Computed values

compound & symmetry & system & functional & low-frequency dielectric constant \\
\hline
Li3ClI2 & Imm2 & +0.75% biaxial strain in the (001) plane & DFT-r2SCAN & 5.1 \\